DFT results

When Ag$_4$O$_7$P$_2$ (Cm, monoclinic) is calculated with r²SCAN, the net moment is 0.00 μB/atom.

When CaAu2F8 (I4/m) is calculated with r²SCAN, the net moment is 0.00 μB/atom.

We ran r²SCAN on As$_2$Co$_2$Na (I4/mmm, tetragonal) and found that its net moment is 0.00 μB/atom.

We ran GGA-PBE on Lu$_4$O$_{11}$Ta$_2$ (P-1, triclinic) and found that its net moment is 0.00 μB/atom.